Simulation summary

Na (110) [Im-3m]/Ta5N6 (10-10) [P63/mcm], fit 2 by r²SCAN+rVV10 → interfacial work of separation 1.52 J/m2, smallest cross-interface atomic separation 2.27 Å, work function of the film minus that of the substrate -1.16 eV
CuGe (copper germanide) (Imma, No. 74) by r2SCAN meta-GGA → G-modulus 44 GPa, Young's modulus 116 GPa
Hf2Si (001) [I4/mcm]/Cu (111) [Fm-3m], fit 2 by r²SCAN+rVV10 → interfacial work of separation 3.73 J/m2, smallest cross-interface atomic separation 2.54 Å, work function of the film minus that of the substrate -0.499 eV
BaMg2Sb2 (10-11) [P-3m1]/Sm2O2S (01-11) [P-3m1] by r²SCAN+rVV10 with HSE06 band edges (remark: 4f levels left out) → valence-band edge of the film above that of the substrate 2.21 eV, conduction-band edge of the film above that of the substrate -0.556 eV
P4/nmm LaCuOS(101) on Pnma Ca2Ge(001) by r²SCAN+rVV10 with HSE06 band edges → valence-band edge of the film above that of the substrate -1.87 eV, conduction-band edge of the film above that of the substrate 0.296 eV
CdSe (110) [F-43m]/TlSbTe2 (10-14) [R-3m] by r²SCAN+rVV10 with HSE06 band edges → valence-band edge of the film above that of the substrate -1.22 eV, conduction-band edge of the film above that of the substrate 0.0558 eV
KCl (100) [Fm-3m]/KCuO2 (010) [Cmcm] by r²SCAN+rVV10 with HSE06 band edges → valence-band edge of the film above that of the substrate -1.38 eV, conduction-band edge of the film above that of the substrate 2.27 eV
AuSn (0001) [P63/mmc]/YNbO4 (010) [C2/c] by r²SCAN+rVV10 (remark: this method failed a lab check: work of separation) → interfacial work of separation 0.252 J/m2